Calculated properties

## Ge3Si [P3m1], +1.5% biaxial strain in the (0001) plane, other dimensions held
r2SCAN results
lowest q = 0 optical phonon frequency ν_opt (minus sign if imaginary): 57.12 cm^-1

## ordered HfSn0.5Ge0.5O4 [Cmmm], (001) biaxial strain, ε = -0.5%
PBEsol results
lowest q = 0 optical phonon frequency ν_opt (minus sign if imaginary): 78.20 cm^-1
⟨ε∞⟩: 4.603
orientationally averaged refractive index in the long-wavelength limit: 2.145

## ordered NiCd0.5Zn0.5O2 [Cm]
MACE-MPA-0 (machine-learned potential) results
remark: not the ground state; doubtful: it relaxed to a cell whose proportions differ from the given one's by over 8%
lowest q = 0 optical phonon frequency ν_opt (minus sign if imaginary): 75.60 cm^-1

## Fe3RuPtNi [P3m1]
MACE-MPA-0 (machine-learned potential) results
remark: not the ground state
lowest q = 0 optical phonon frequency ν_opt (minus sign if imaginary): 58.42 cm^-1

## BiLi2Mg [P4/mmm]
PBE results
lowest q = 0 optical phonon frequency ν_opt (minus sign if imaginary): 116.0 cm^-1

## As2Ga3P [Imm2]
PET-OMAD-S (machine-learned potential) results
lowest q = 0 optical phonon frequency ν_opt (minus sign if imaginary): 71.23 cm^-1

## tellurium-I
PET-MAD-S 1.6+D3(BJ) (machine-learned potential) results
lowest q = 0 optical phonon frequency ν_opt (minus sign if imaginary): 86.13 cm^-1

## zinc-blende cadmium oxide, (001) biaxial strain, ε = -0.75%
PBEsol results
lowest q = 0 optical phonon frequency ν_opt (minus sign if imaginary): 334.1 cm^-1

## ordered Sn0.5Ge0.5 [C2/m], +2.25% (001) biaxial strain, out-of-plane dimension fixed
PBEsol results
lowest q = 0 optical phonon frequency ν_opt (minus sign if imaginary): 41.58 cm^-1

## orthorhombic tridymite (SiO2) [C2221], +0.8% uniaxial strain along [100]
BKS (force field) results
lowest q = 0 optical phonon frequency ν_opt (minus sign if imaginary): 35.84 cm^-1

## ordered Mg0.5Zn1.5BeSe3 [P31m]
PET-OMat-S+D3(BJ) (machine-learned potential) results
lowest q = 0 optical phonon frequency ν_opt (minus sign if imaginary): 61.74 cm^-1

## AlAs2In2Sb [P3m1], (0001) biaxial strain, ε = -1.6%
r2SCAN results
lowest q = 0 optical phonon frequency ν_opt (minus sign if imaginary): 33.95 cm^-1

## alpha-germanium telluride, -1.2% strain applied along the [0001] axis
PBE results
lowest q = 0 optical phonon frequency ν_opt (minus sign if imaginary): 112.6 cm^-1

## NaBaCeAsO6 [F-43m], -3% biaxial strain in the (001) plane
PBEsol results
lowest q = 0 optical phonon frequency ν_opt (minus sign if imaginary): -114.2 cm^-1
⟨ε∞⟩: 4.944
orientationally averaged refractive index in the long-wavelength limit: 2.223

## NiPtRu2Si4 [Pm]
PET-OMat-S (machine-learned potential) results
lowest q = 0 optical phonon frequency ν_opt (minus sign if imaginary): 99.85 cm^-1

## ordered Sc0.8Al0.2N [C2/m]
PBE results
lowest q = 0 optical phonon frequency ν_opt (minus sign if imaginary): 189.2 cm^-1

## 1T-vanadium disulfide, fixed TaS2 cell
PBE+D3(BJ) results
lowest q = 0 optical phonon frequency ν_opt (minus sign if imaginary): 79.99 cm^-1

## CuAu-ordered GaSb0.5As0.5 [P-4m2], shear strain of +3.38% between the [110] and [001] directions
PET-MAD-S 1.6 (machine-learned potential) results
lowest q = 0 optical phonon frequency ν_opt (minus sign if imaginary): 71.96 cm^-1

## LaB2 [P6/mmm], +3% biaxial strain in the (11-20) plane
PET-MAD-S 1.6 (machine-learned potential) results
lowest q = 0 optical phonon frequency ν_opt (minus sign if imaginary): 213.8 cm^-1

## ordered Sn0.25Si0.75 [R3m]
PBEsol results
lowest q = 0 optical phonon frequency ν_opt (minus sign if imaginary): 74.22 cm^-1

## BeS2Sn [Cm]
MACE-MPA-0+D3(BJ) (machine-learned potential) results
lowest q = 0 optical phonon frequency ν_opt (minus sign if imaginary): 118.5 cm^-1

## CGe2O2 [I-4m2], (001) biaxial strain, ε = -2%
PBE+D3(BJ) results
lowest q = 0 optical phonon frequency ν_opt (minus sign if imaginary): 162.8 cm^-1
⟨ε∞⟩: 4.789
orientationally averaged refractive index in the long-wavelength limit: 2.188

## FHLa [F-43m], P = 12 GPa
PBEsol results
lowest q = 0 optical phonon frequency ν_opt (minus sign if imaginary): 320.4 cm^-1

## O6PbSrTiZr [F-43m]
PET-OMat-S (machine-learned potential) results
lowest q = 0 optical phonon frequency ν_opt (minus sign if imaginary): -132.1 cm^-1

## BiScO3 [P4mm]
MACE-MPA-0 (machine-learned potential) results
lowest q = 0 optical phonon frequency ν_opt (minus sign if imaginary): -109.3 cm^-1

## ordered Cd0.5Hg0.5Te [P3m1], (0001) biaxial strain, ε = +2%
Stillinger-Weber (force field) results
lowest q = 0 optical phonon frequency ν_opt (minus sign if imaginary): 45.09 cm^-1

## ordered Zr0.5Ti0.5Cu [P4mm]
MACE-MPA-0 (machine-learned potential) results
lowest q = 0 optical phonon frequency ν_opt (minus sign if imaginary): -65.26 cm^-1

## fcc scandium dihydride, (001) biaxial strain, ε = +2%
PBEsol results
lowest q = 0 optical phonon frequency ν_opt (minus sign if imaginary): 987.6 cm^-1

## MgSiO3 [C2/m]
rigid-ion Morse (force field) results
lowest q = 0 optical phonon frequency ν_opt (minus sign if imaginary): -166.5 cm^-1

## LiMg2Pt [Fm-3m], (001) biaxial strain, ε = +1%
r2SCAN results
lowest q = 0 optical phonon frequency ν_opt (minus sign if imaginary): 155.6 cm^-1

## hafnium disulfide (HfS2), atomically thin sheet, isotropic in-plane strain of +1.5%
SevenNet-0 (machine-learned potential) results
lowest q = 0 optical phonon frequency ν_opt (minus sign if imaginary): 139.4 cm^-1

## ordered Mg0.2Zn0.8S0.8Se0.2 [R3m]
PET-MAD-S 1.6 (machine-learned potential) results
lowest q = 0 optical phonon frequency ν_opt (minus sign if imaginary): 42.90 cm^-1